{"formula": "SbOCl2Br", "sg": "No. 12", "xc": "vdW-DF-C09", "remark": "without LO-TO splitting", "maximum zone-center phonon frequency (no LO-TO splitting) [cm-1]": 646}
{"formula": "ordered Hf0.5Zr0.5TiAs", "sg": "No. 107", "case": "at 10 GPa", "xc": "rMS-RPBEl", "volume per atom [Å³ per atom]": 16.4}